First-principles data

crystal	space group	system	functional	remark	result
tetragonal Ni8B3C	P422, no. 89	-	PET-OMat-S (machine-learned potential)	-	volume 9 Å³ per atom
orthorhombic Y6PdCu5	Cmmm, no. 65	Pt substitutional on Cu (site 2 of 3), 1/15 substitution	PBEsol	-	energy of substitution -2.0 eV
L12 PtCu3	-	-	HISS	-	mean density of states in a window of roughly ±0.4 eV centred on EF 0.243 states/eV per atom
tetragonal CoAg2Al2	I4mm, no. 107	(110) facet, t_film = 14.6 Å	optB88-vdW	doubtful	vacuum work function 4.6 eV
rhombohedral strontium nickelate	R-3m, no. 166	-	r2SCAN	-	magnetic moment 0.2 μB per atom
tetragonal hafnium diantimonide	P4/nmm, no. 129	neutral Hf vacancy defect, Sb-rich limit, 24-atom supercell	PET-OMat-S (machine-learned potential)	-	E_form 1.3 eV
LaCu6In6	C2/m	Ni substituting for Cu (site 1 of 2), 1 in 12	PBEsol	-	energy of substitution -0.2 eV
NbN	I41md	(110) surface, 7.1 Å film	r2SCAN	-	average nearest-neighbor distance ⟨dNN⟩ 2.135 angstrom; film thickness t from the outermost nuclear positions 6.045 angstrom; shortest interatomic contact 2.100 angstrom
cubic MnCoPtAl	F-43m, no. 216	(110) facet, t_film = 6.3 Å	LDA (VWN)	-	magnetic moment 1.2 μB per atom
cubic V6FeIr	Pm-3, no. 200	Al substitutional on Fe, 1/4 substitution	r2SCAN-L	-	mean density of states in a window of roughly ±0.4 eV centred on EF 0.869 states/eV per atom
tetragonal ZrRh5In4	P4/mmm, no. 123	(110) facet, t_film = 6.9 Å	r2SCAN	-	average nearest-neighbor distance ⟨dNN⟩ 2.716 angstrom; film thickness t from the outermost nuclear positions 4.983 angstrom; shortest interatomic contact 2.640 angstrom
orthorhombic PdNiAuIn	Pmmm, no. 47	neutral Au vacancy defect, vs. pure elements, 32 atoms/cell	MS1	doubtful: it includes the strain energy of another functional's geometry	E_form 1.7 eV